Simulation summary

When CrOCl [Pmmn] is calculated with r2SCAN+U+rVV10 (remark: the magnetic order is undecided), the maximum local moment m_max is 2.46 μ_B, the spontaneous magnetization is 0.74 T and the magnetic energy difference ΔE = E_other − EFM (lowest-energy other order) is 0.0 meV per magnetic atom.

When AlMn2Te4 [Fd-3m] is calculated with r2SCAN, the maximum local moment m_max is 4.32 μ_B, the spontaneous magnetization is 0.53 T, the abs((N_↑ − N_↓)/(N_↑ + N_↓)) at EF is 94 % and the magnetic energy difference ΔE = E_other − EFM (lowest-energy other order) is 39 meV per magnetic atom.

We ran r2SCAN on Ba3Ta5ReO33P6 [P1] (remark: the magnetic order is undecided) and found that its maximum local moment m_max is 0.77 μ_B, its spontaneous magnetization is 0.04 T and its magnetic energy difference ΔE = E_other − EFM (lowest-energy other order) is 0.0 meV per magnetic atom.

When Ta15Ba2O32 [R-3] is calculated with r2SCANh, the maximum local moment m_max is 0.04 μ_B and the spontaneous magnetization is 0.02 T.

We ran r2SCAN+rVV10 on MgMnZn4Sn6Sb3As9 [P1] (remark: the magnetic order is undecided) and found that its maximum local moment m_max is 4.14 μ_B and its spontaneous magnetization is 0.09 T.

When Mn3N [I4/mmm] is calculated with r2SCAN, the maximum local moment m_max is 3.81 μ_B, the spontaneous magnetization is 0.00 T, the abs((N_↑ − N_↓)/(N_↑ + N_↓)) at EF is 0.00 % and the magnetic energy difference ΔE = E_other − EFM (lowest-energy other order) is -249 meV per magnetic atom.

When Nb3Sc6C8 [P-31m] is calculated with r2SCAN, the maximum local moment m_max is 0.03 μ_B, the spontaneous magnetization is 0.05 T and the abs((N_↑ − N_↓)/(N_↑ + N_↓)) at EF is 17 %.

We ran r2SCAN on Nb3CeO9 [Pmma] and found that its maximum local moment m_max is 0.82 μ_B, its spontaneous magnetization is 0.00 T and its magnetic energy difference ΔE = E_other − EFM (lowest-energy other order) is -6 meV per magnetic atom.